DFT results

| Compound | Case | Method | Remark | E_form from bulk monoclinic P21/c and free molecular H2O at 0 K [meV per cation] |
|---|---|---|---|---|
| freestanding (100)-oriented nonpolar Pbcn ZrO2 thin film with a thickness of 6 cation layers | indices for (a, b, c) = (5.0, 5.6, 5.2) Å, 1 H2O(ads) per 29 Å² on each side | one-shot HSE06 on r²SCAN+rVV10 orbitals and geometries | not checked against measurements; the Pbcn crystal isn't quite a minimum | 379.9 |
| unsupported 5-cation-layer Hf0.5Zr0.5O2 (111) slab cleaved from the monoclinic P21/c phase | hafnium and zirconium occupying alternate planes, 4 H2O added to each face of the 49 Å² cell | PBEsol on r²SCAN+rVV10 geometries | not checked against measurements | -71.9 |
| a free-standing (-111) film of 2 cation layers cut from monoclinic (P21/c) HfO2 | with 4 H2O taken up on each face per 44 Å² cell | PBEsol on r²SCAN+rVV10 geometries | not checked against measurements | -349.1 |